compound, method, remark, Gibbs free energy change on adsorption (harmonic) at 200 °C and 10 Pa [eV], Gibbs free energy change on adsorption (harmonic) at 300 °C and 10 Pa [eV], Gibbs free energy change on adsorption (harmonic) at 400 °C and 10 Pa [eV]
"AlFI₂ adsorbate on Ni₂Al₃(10-11), Al-terminated", optB88-vdW//rev-vdW-DF2, the same calculation in rev-vdW-DF2 missed its lab check on binding energies, -1.53, -1.27, -1.01